Calculated properties

[r²SCAN] NiPt3 in Pmm2: E_form = -0.01 eV atom⁻¹
[r2SCAN+rVV10] KAgB2Br8 in R-3: band center ε_4p − E_VBM of occupied Br states = -2.16 eV
[r²SCAN] Ti3Pd2Zn in P4mm: colour parameter L* = 80, CIE 1976 a* coordinate = -1, CIELAB b* (+ yellow, − blue) = 4, CIELAB chroma C* = 4
[r2SCAN+U] LaPu2O6 in Cm: occupation n_5d per La atom = 1.1, band center ε_5d − E_VBM of occupied La states = -2.99 eV, occupation n_4f per La atom = 0.2, band center ε_4f − E_VBM of occupied La states = -1.80 eV, occupation n_6d per Pu atom = 1.3, band center ε_6d − E_VBM of occupied Pu states = -3.48 eV